Simulation summary

Calculations on the scandium niobium oxide ScNbO4 [C2/c] with rSCAN (remark: doubtful: it includes the strain energy of another functional's geometry) yield a formation energy per atom of -3.40 eV per atom.
Calculations on AgRbK2OI2 [I4mm] with HSE06 yield a conduction-band effective mass of 0.38 m₀.
With WC, we obtain for the strontium silver lead sulfide SrAg2PbS4 [I-42m] (uniaxial [100] strain of +1.5%) an average volume per atom of 23.2 Å³ per atom.
With HISS, we obtain for TiRh5 intermetallic [Cmmm] (under uniaxial strain of +2% in the [001] direction, other dimensions fixed) an electronic density of states near the Fermi level (within about 0.2 eV) of 0.579 states/eV per atom, a strain energy of 7.095 meV atom⁻¹ and a uniaxial tensile stress (negative in compression) of 8.128 GPa.
Calculations on RhSn2 intermetallic [I4/mcm] with PBEsol yield an electronic density of states near the Fermi level (within about 0.4 eV) of 0.392 states/eV per atom.
With SCAN, we obtain for the titanium indium nitride Ti3InN [Pm-3m] (under uniaxial strain of +4.5% in the [001] direction, other dimensions fixed) a computed band-gap energy of 0.00 eV.
With PET-OMAD-S (machine-learned potential), we obtain for NbZn2Al3 intermetallic [P4/mmm] a softest optical mode frequency at q = 0 (negative if unstable) of 29.07 1/cm.
With r2SCAN, we obtain for the scandium indium sulfide ScIn2S4 [Imma] a computed band-gap energy of 0.00 eV.
With optB88-vdW, we obtain for Sc3NiAu2 intermetallic [P4/mmm] a formation energy per atom of -0.76 eV per atom.
With r2SCAN, we obtain for the molybdenum nitride MoN2 [P6_3/mmc] (uniaxial [1-100] strain of +0.8%) a mean transverse strain ε_trans of -0.175 %.
Calculations on InSbS3 [Cmc21] (-1.2% uniaxial strain along [010]) with r2SCAN+D3(BJ) yield a softest optical mode frequency at q = 0 (negative if unstable) of 30.60 1/cm.
With PBEsol, we obtain for CoBa3N2O [P4/mmm] a bulk modulus B0 of 70 GPa.
Calculations on Sr2CdBi2 intermetallic [Cmc2_1] with r2SCAN yield a computed band-gap energy of 0.41 eV.
With HSE06, we obtain for the lithium yttrium aluminum oxide Li2YAlO4 [I-42m] (in the Li2LaAlO4 lattice) a computed Eg (direct) of 6.319 eV.
With HSE06, we obtain for KHgBiF6 [P-6] a computed band-gap energy of 4.85 eV.
With r2SCAN, we obtain for NbFr2OF5 [I4mm] (uniaxial [100] strain of -3%) a strain energy of 0.876 meV atom⁻¹ and a uniaxial tensile stress (negative in compression) of -0.414 GPa.